{"formula": "gas-phase dissociative ionization e⁻ + GaMe2(PH3) → GaMe2 + PH3⁺ + 2 e⁻", "xc": "B2GP-PLYP-D3(BJ)//ωB97X-D3(BJ)", "remark": "not checked against measurements", "thermochemical threshold energy at 0 K [eV]": 10.00}
{"formula": "the gas-phase dissociative electron attachment e⁻ + InClBr2 → InBr2⁻ + Cl", "xc": "PBE0-D3(BJ)//ωB97X-D3(BJ)", "remark": "not checked against measurements", "thermochemical threshold energy at 0 K [eV]": 0.35}
{"formula": "the gas-phase ion-pair formation e⁻ + ReO2Cl → ReOCl⁺ + O⁻ + e⁻", "xc": "ωB97M-V//ωB97X-D3(BJ)", "remark": "not checked against measurements", "thermochemical threshold energy at 0 K [eV]": 14.22}
{"formula": "gas-phase dissociative electron attachment e⁻ + Hf(MeCp)Me(OMe) → HfMe(OMe)⁻ + MeCp", "xc": "r2SCAN-D4//ωB97X-D3(BJ)", "remark": "not checked against measurements", "thermochemical threshold energy at 0 K [eV]": 4.06}